Calculated properties

At the r2SCAN+rVV10 level, Ca(NH$_{2}$SO$_{3}$)$_{2}$·4H$_{2}$O (space group C2/c) shows an average Bader volume per Ca atom of 11.6 Å³, an average Bader volume per N atom of 16.6 Å³, an average Bader volume per H atom of 2.2 Å³, an average Bader volume per S atom of 3.8 Å³ and an average Bader volume per O atom of 16.4 Å³.

According to r2SCAN+rVV10, CuK$_{4}$CsSb$_{2}$ (space group R$\bar{3}$m) has an average Bader volume per Cs atom of 39.6 Å³, an average Bader volume per K atom of 24.7 Å³, an average Bader volume per Cu atom of 29.3 Å³ and an average Bader volume per Sb atom of 61.5 Å³.

According to DFT (r2SCAN), In$_{3}$Au$_{3}$Eu (space group Pmmn) has an average Bader volume per Eu atom of 21.5 Å³, an average Bader volume per Au atom of 26.1 Å³ and an average Bader volume per In atom of 20.6 Å³.

At the DFT (r2SCAN) level, InPd (space group P2$_{1}$3) shows an average Bader volume per Pd atom of 18.9 Å³ and an average Bader volume per In atom of 16.9 Å³.